Computed values

Calculations on L12 trinickel silicide with r2SCAN yield a B0 of 241 GPa. Calculations on Cu2Ru5Hf (space group #57) with r2SCAN yield a volume per atom of 14.0 Å³ per atom. Calculations on WIrSe5 (space group #11) with r2SCAN+rVV10 yield a magnetization M of 0.00 μ_B/atom. Calculations on the (011) surface of K3AsSe2S2 (space group Pnma) with r2SCAN yield a surface energy σ of 0.22 J/m^2. With r2SCAN, we obtain for AlGaScFeN4 (space group #164) a largest site-resolved magnetic moment of 3.04 Bohr magnetons, a magnetic polarization J of 0.00 T, a magnitude of the spin polarization at the Fermi level of 0.00 % and an energy change from FM to the most stable non-FM ordering of -220 meV per magnetic atom. With r2SCAN+U+rVV10, we obtain for MoRuScCaBa4O12 (space group #59) a D_calc of 6.08 g cm⁻³ and an energy above the lowest-energy combination of other phases of 3 meV/atom. With r2SCAN+rVV10, we obtain for Mo2MgSe7 (space group #4) a D_calc of 5.67 g cm⁻³, an energy above the lowest-energy combination of other phases of 48 meV/atom and an atomization energy per atom of 3.98 eV/atom. Calculations on ZrNb3Mn4Si4 (space group P-62m) with LDA yield a D_calc of 7.24 g cm⁻³, an energy above the lowest-energy combination of other phases of 14 meV/atom and a D(EF) of 0.55 per eV per atom.